Calculated properties

crystal & case & method & remark & Ru-C internuclear distance for the bond broken in going from reactants to products [Å] & Mayer bond order (MBO) of the Ru–C bond cleaved during the reaction & Si-O internuclear distance for the bond broken in going from reactants to products [Å] & Mayer bond order (MBO) of the Si–O bond cleaved during the reaction & separation of the ruthenium and oxygen atoms between which the reaction forms a bond [Å] & Mayer bond order (MBO) of the Ru–O bond created during the reaction \\
\hline
the transition state of the gas-phase reaction RuCp2 + Si(OH)(OSiH3)3 → RuCp(OH) + Si(OSiH3)3(cyclo[CHCHCHCHCH]) & singlet path, step 1 of 2; second reactant: a molecular model of a lone silanol; surface modeled: silica & ωB97X-D3(BJ) & another of the model's groups binds in the highest saddle, which may lie too low & 2.14 & 1.45 & 1.70 & 0.96 & 2.16 & 0.21 \\